First-principles data

In3Ga2As5 [C2], (100) surface, 18.7 Å film by r2SCAN meta-GGA → γ_surf 1.00 J/m2
θ-CuGa2 (001), film thickness 17.3 Å by HSE06 hybrid DFT (remark: doubtful: it includes the strain energy of another functional's geometry) → γ_surf 1.02 J/m2